First-principles data

We ran DFT-LDA on P_Te (site 1 of 2) in Sn5Te6 in C2/m (1 in 18) and found that its density of states within about 0.4 eV of the Fermi energy is 0.511 states/eV per atom.
We ran r2SCAN meta-GGA on V_Al^0 in Al3PtCa2 in P63/mmc (36-atom cell) and found that its density of states within about 0.4 eV of the Fermi energy is 0.364 states/eV per atom.
When Ti_Hf in PdHf2Si2 in P4/mbm (1 in 12) is calculated with DFT (PBEsol), the density of states within about 0.4 eV of the Fermi energy is 0.370 states/eV per atom.
We ran r2SCAN-L on HfScN in P3m1 and found that its density of states within about 0.4 eV of the Fermi energy is 0.701 states/eV per atom.
When Zn substituting for Ge (site 1 of 3) in La2Cu4Ge3As in P4mm (1 in 9) is calculated with HSE06 hybrid DFT, the density of states within about 0.4 eV of the Fermi energy is 0.226 states/eV per atom.
When Bi_V in Cr3Si-type PtV3 (1 in 24) is calculated with optB88-vdW, the density of states within about 0.4 eV of the Fermi energy is 1.201 states/eV per atom.
We ran r2SCAN meta-GGA on Ti substituting for Rh in CsCl-type RhIn in Pm-3m (1 in 16) and found that its density of states within about 0.4 eV of the Fermi energy is 0.455 states/eV per atom, its spin polarization ratio near the Fermi energy is 13.34 %, its total magnetization of the cell is 2.623 μB and its maximum atom-resolved spin moment is 1.408 μB.
We ran HSE06 hybrid DFT on Sc2Pd4ZnIn in R-3m and found that its density of states within about 0.4 eV of the Fermi energy is 0.416 states/eV per atom.
When As_O in CdO in Fm-3m (1 in 16) is calculated with DFT (PBEsol), the density of states within about 0.4 eV of the Fermi energy is 0.234 states/eV per atom.
When a neutral O interstitial in Ca5Sn2Sb in I4/mcm (32-atom cell) is calculated with MS-B86bl, the density of states within about 0.4 eV of the Fermi energy is 0.273 states/eV per atom.
When Sb_Sn in Sn2Co in I4/mcm (6.25% Sb) is calculated with DFT (PBEsol), the density of states within about 0.4 eV of the Fermi energy is 0.537 states/eV per atom.
When GaRuNi3Y4 in Cm is calculated with HSEsol, the density of states within about 0.4 eV of the Fermi energy is 0.544 states/eV per atom.
We ran HSE12s on N_C (site 2 of 4) in W5Nb2C7 in P-6m2 (3.57% N) and found that its density of states within about 0.4 eV of the Fermi energy is 0.250 states/eV per atom.
When a neutral Zr-on-Ru antisite in Zr2RuZn3 in R-3m (24-atom cell) is calculated with HSE06 hybrid DFT, the density of states within about 0.4 eV of the Fermi energy is 0.665 states/eV per atom.
We ran vdW-DF-C09 on Pd_Al in Al2NiO4 in I41/amd (1 in 8) and found that its density of states within about 0.4 eV of the Fermi energy is 0.429 states/eV per atom, its spin polarization ratio near the Fermi energy is -94.27 %, its total magnetization of the cell is 7 μB and its maximum atom-resolved spin moment is 1.546 μB.
We ran DFT-LDA on B_i^0 in Al3CuRu2 in P4/nmm (24-atom cell) and found that its density of states within about 0.4 eV of the Fermi energy is 0.363 states/eV per atom.